{"formula": "B2O3-II", "xc": "derived from r2SCAN and from diffusion Monte Carlo on cohesion (with LDA's fixed nodes)", "volumetric cohesive energy E_coh/V calculated with diffusion QMC [eV/Å³]": 0.899}